- ZrSe2 (space group P63/mmc): DFT (LDA) structural energy difference relative to the Pca21 form 56.98 meV atom⁻¹
- hafnium(IV) oxide (space group P4$_2$/nmc): DFT (LDA) (remark: doubtful: it includes the strain energy of another functional's geometry) structural energy difference relative to the Pca21 form 21.70 meV atom⁻¹
- In$_2$PAs (space group P$\bar{4}$m2): PBE+D3 structural energy difference relative to the Pca21 form -92.04 meV atom⁻¹